CoAu(110) surface (space group P4/mmm), 7.8 Å film
functional: PBE
E_surf: 1.3 J m⁻²

CdZnSe2(11-20) surface (space group R3m), 8.3 Å film
functional: PBEsol
E_surf: 0.3 J m⁻²